protonation of adsorbed acac by H2O* to form Hacac* and OH* on Mo(321), Hacac: acetylacetone (enol), acac: acetylacetonate by rev-vdW-DF2 (remark: not checked against measurements) → ΔEr (each adsorbed species calculated separately) -0.45 eV
clean Ru(10-10), etch step O3(g) → O (on 2 Ru) + O2 (on 2 Ru) (O3 breaking its O-O bond), 0.92 nm² cell by RPBE//r2SCAN+rVV10 (remark: not checked against measurements; its electronic state is in doubt; r2SCAN+rVV10's magnetism here may be an artefact) → reaction energy from the separated reactants to the product -5.95 eV